Q: What does PBEsol on HSE06 geometries give for fluorine at the carbon position in beta-silicon carbide (3C polytype, charge +2, spin 1/2, about C3v symmetry, nucleus: C with 4 Si at 1.88 to 1.89 Å, 3.57 Å from the atom with the most spin, mean of 3 alike) (remark: probably depends on the cell's size)?
A: The isotropic ¹³C hyperfine coupling constant is 11.0 MHz, the ¹³C anisotropic hyperfine parameter b (A∥ = a + 2b) is 0.06 MHz and the ∫(ρ↑ − ρ↓) dV over the atom's Voronoi cell is 0.002 electrons.